Calculated properties

- amorphous Si3N4, surface groups: 4.3 NH2/nm² + 4.3 NH/nm², reaction aniline → NHPh* + H* (by N-H scission, opening one of the surface's Si-N bonds), 1.16 nm² cell, gas at 10 Pa: transition-state theory on ωB97M-V//r2SCAN+rVV10 (remark: r2SCAN+rVV10 missed its lab check on sticking probabilities; its edge-sharing tetrahedra may be unusually reactive; one patch of a glass that a learned potential made; the slab has a lower form) log10(k_rev/s⁻¹) at 250 °C -1.1
- bare tungsten(110), reaction HfCp(NMe2)3 → C11H22HfN3* + H* (by C-H scission; HfCp(NMe2)3 = (cyclopentadienyl)tris(dimethylamido)hafnium) at a full inhibitor layer of methanethiol (bound by MeSH → CH3S* + ½ H2; 8.1 per nm²), less one molecule per cell,, 1.48 nm² cell, gas at 10 Pa: transition-state theory on optB88-vdW//r2SCAN+rVV10 (remark: not checked against measurements; a product has no bond to the surface, and might desorb; an unconfirmed saddle; the reference layer relaxed to a lower form; with estimated vibrations) log10(k_rev/s⁻¹) at 250 °C 1.9
- bare molybdenum(110), reaction Hf(NMe2)4 → C8H23HfN4* + H* (by C-H scission; Hf(NMe2)4 = tetrakis(dimethylamido)hafnium) at a full inhibitor layer of acetylacetone (enol) (bound by Hacac → C5H7O2* + ½ H2; 3.3 per nm²), 1.54 nm² cell, gas at 10 Pa: transition-state theory on r2SCAN+rVV10 (remark: not checked against measurements; a product has no bond to the surface, and might desorb; with estimated vibrations) log10(k_rev/s⁻¹) at 250 °C 1.0
- a-HfO2 (6.7 OH/nm²), reaction O-H* + MoF6 → O-MoF5* + HF (with that O pulled off the surface), 1.19 nm² cell, gas at 10 Pa: transition-state theory on rev-vdW-DF2//r2SCAN+rVV10 (remark: this method missed its lab check on sticking probabilities; a higher saddle may lie on the way; a lower path may exist; one patch of a glass that a learned potential made; other bonds change too; with estimated vibrations) log10(k_rev/s⁻¹) at 250 °C 7.2, log10 of the reaction probability at 250 °C 0.0